First-principles data

r²SCAN predicts that the 119Sn Mössbauer parameters of BaAuAlSn2 (I4mm) has a Sn isomer shift relative to CaSnO3 or SnO2 of 2.25 mm/s, an electric quadrupole splitting at the tin nucleus of 1.26 mm/s, a principal EFG component Vzz at the Sn site of -15.1 ×10²¹ V/m² and an asymmetry parameter of the electric field gradient at Sn of 0.19.